Calculated properties

formula, space group, method, average distance from the Ni site to its first coordination shell [angstrom]
Ni4B3, C2/c, DFT-PBEsol, 2.079